First-principles data

Crystal, Space group, Functional, Remark, Net moment [μB per atom]
V3InN4, Pm-3m, PBE, not the ground state, 0.50